Simulation summary

Compound & Space group & Theory & Magnetic moment [μB per atom] \\
\hline
IMoP & P$\bar{6}$m2 & DFT-r2SCAN & 0.3 \\
PtCoNi6 & P4/mmm & DFT-PBE & 0.8 \\
CaFeNbO$_{6}$Sr & F$\bar{4}$3m & DFT-PBEsol & 0.1 \\
LiMn$_{3}$NaO$_{6}$ & C2 & HSEsol & 0.5 \\